At the r2SCAN+rVV10 level, MeOH adsorbed on α-cristobalite SiO2(101) with 4.9 Si-CH3 per nm² (undissociated, 0.61 molecules/nm²) shows a closest H···O hydrogen-bonding contact from adsorbate O-H to the acceptor O of 2.11 Å, a largest C-H bond length change, adsorbed minus free molecule of 0.007 Å, a largest O-H bond length change, adsorbed minus free molecule of 0.005 Å and a largest C-O bond length change, adsorbed minus free molecule of -0.001 Å.